HSE12 predicts that CaBi$_{2}$SnO$_{6}$ (space group R3, No. 146) has a calculated band gap of 4.74 eV.